Simulation summary

tetragonal Ru$_{2}$Ga$_{3}$ in No. 139 was studied in r2SCAN, where its ρλ figure of merit for c-axis transport equals 20.65 10⁻¹⁶ Ω m².
hexagonal Ru$_{5}$Al in No. 187 was studied in r2SCAN, where its ρλ figure of merit for c-axis transport equals 23.75 10⁻¹⁶ Ω m².
SrAlAgSn2 in I-4m2 was studied in r2SCAN, where its ρλ figure of merit for c-axis transport equals 39.85 10⁻¹⁶ Ω m².
tetragonal LaY$_{4}$Au in No. 123 was studied in r2SCAN, where its ρλ figure of merit for c-axis transport equals 14.47 10⁻¹⁶ Ω m².
TiTa3C2 in P3m1 was studied in PBEsol, where its ρλ figure of merit for c-axis transport equals 13.13 10⁻¹⁶ Ω m².
tetragonal MgCu$_{2}$Al$_{3}$ in No. 123 was studied in r2SCAN, where its ρλ figure of merit for c-axis transport equals 11.96 10⁻¹⁶ Ω m².
tetragonal AuPd$_{2}$In$_{3}$ in No. 123 was studied in PBEsol, where its ρλ figure of merit for c-axis transport equals 13.40 10⁻¹⁶ Ω m².
Within PBEsol, HfTa2Ru3 in P4/mmm is found to have a ρλ figure of merit for c-axis transport of 15.19 10⁻¹⁶ Ω m².
tetragonal Ca$_{2}$RhCuN in No. 123 was studied in r2SCAN, where its ρλ figure of merit for c-axis transport equals 6.661 10⁻¹⁶ Ω m².
Within PBEsol, rhombohedral Ca$_{2}$Ag$_{3}$Sn in No. 166 is found to have a ρλ figure of merit for c-axis transport of 12.07 10⁻¹⁶ Ω m².
Within r2SCAN, tetragonal Cu$_{3}$Ag in No. 139 is found to have a ρλ figure of merit for c-axis transport of 7.177 10⁻¹⁶ Ω m².
tetragonal LaCu$_{4}$ in No. 139 was studied in PBEsol, where its ρλ figure of merit for c-axis transport equals 15.22 10⁻¹⁶ Ω m².
Within PBEsol, tetragonal Cu$_{3}$Sn in No. 139 (on the lattice of Cu3Ge) (remark: doubtful: two programs disagree under PBEsol) is found to have a ρλ figure of merit for c-axis transport of 8.812 10⁻¹⁶ Ω m².
rhombohedral BaRh$_{2}$As in No. 166 (on the lattice of BaRh2Sb) was studied in r2SCAN (remark: doubtful), where its ρλ figure of merit for c-axis transport equals 308.3 10⁻¹⁶ Ω m².
Within PBEsol, La3MgN in P4/mmm (on the lattice of La3ZnN) is found to have a ρλ figure of merit for c-axis transport of 20.89 10⁻¹⁶ Ω m².
Within PBEsol, tetragonal ScHfRhZn in No. 99 is found to have a ρλ figure of merit for c-axis transport of 14.43 10⁻¹⁶ Ω m², a Poisson's ratio (Hill) of 0.344, a polycrystalline P-wave velocity of 4.328 km/s, a speed of sound (shear waves, polycrystal) of 2.108 km/s and a Debye temperature from elastic wave velocities of 273.4 K.
Within r2SCAN, trigonal TaNbN in No. 164 is found to have a ρλ figure of merit for c-axis transport of 8.300 10⁻¹⁶ Ω m².
Within r2SCAN, tetragonal CaIrCuSi$_{2}$ in No. 119 is found to have a ρλ figure of merit for c-axis transport of 14.23 10⁻¹⁶ Ω m².
Within r2SCAN, tetragonal TiNiSi in No. 129 (on the lattice of ZrNiSi) is found to have a ρλ figure of merit for c-axis transport of 39.84 10⁻¹⁶ Ω m².
Within PBEsol, tetragonal RhSn$_{2}$ in No. 140 is found to have a ρλ figure of merit for c-axis transport of 20.01 10⁻¹⁶ Ω m².
rhombohedral La$_{2}$Al$_{2}$S in No. 166 (on the lattice of La2Al2Se) was studied in PBEsol, where its ρλ figure of merit for c-axis transport equals 30.13 10⁻¹⁶ Ω m².
hexagonal MoRh$_{2}$ in No. 194 was studied in r2SCAN, where its ρλ figure of merit for c-axis transport equals 12.97 10⁻¹⁶ Ω m².
tetragonal Y$_{4}$ZrCu in No. 123 (on the lattice of Sc4ZrCu) was studied in r2SCAN, where its ρλ figure of merit for c-axis transport equals 24.14 10⁻¹⁶ Ω m².
tetragonal AgCu$_{2}$ in No. 139 was studied in PBEsol, where its ρλ figure of merit for c-axis transport equals 8.000 10⁻¹⁶ Ω m².